Simulation summary

We ran HSE06 ΔSCF on r2SCAN+rVV10 geometries on a C atom (in C16H41HfN4; bonded to 2 H, N and C; C-N 1.48 Å, C-C 1.52 Å; one of 3 alike) of reacted Hf(NEt2)4 (turned into C16H41HfN4 (with H from the slab, on O)) on surface-hydroxylated m-HfO$_2$(-111) (2.3 OH_t and 2.3 OH_br per nm²) (adsorbed at an areal density of 0.57/nm²) (remark: its lab check passed, but had no case like this; other products may be lower) and found that its C 1s binding energy (referenced to the vacuum level of the adsorbate-free surface, calibrated to one measured line) is 290.65 eV.
When a surface C atom (bonded to 3 H, and to Br of the adsorbate; 0.4 Å above the adsorbate-free surface's top heavy atom) beside reacted HBr (split into CH3Br (with CH3 from the slab, with no bond to the surface) and H (on O)) on (101) surface of α-cristobalite SiO$_2$ with OCH$_3$ at a coverage of 4.9 nm⁻² (adsorbed at an areal density of 0.61/nm²) is calculated with HSE06 ΔSCF on r2SCAN+rVV10 geometries (remark: its lab check passed, but had no case like this; other products may be lower), the C 1s binding energy (referenced to the vacuum level of the adsorbate-free surface, calibrated to one measured line) is 290.90 eV.